Calculated properties

compound & symmetry & method & shear modulus of elasticity [GPa] & tensile modulus [GPa] & ν & crystallographic density Dx [g/cm³] & bulk modulus [GPa] & Ranganathan–Ostoja-Starzewski anisotropy index \\
\hline
ScAuS₂ & R3̄m, no. 166 & r²SCAN & 18.5 & 51.2 & 0.38 & 5.59 & 59.5 & 7.0 \\
Zn₂GeSiN₄ & P2₁, no. 4 & r²SCAN & 114 & 288 & 0.26 & 5.53 & 199 & 0.14 \\
Ga₄Ru₂NiLa & R3̄m, no. 166 & r²SCAN & 54.7 & 143 & 0.31 & 8.33 & 120 & 0.92 \\
CuFe₂Ge₂ & Pmma, no. 51 & r²SCAN & 71.8 & 179 & 0.25 & 7.88 & 119 & 0.41 \\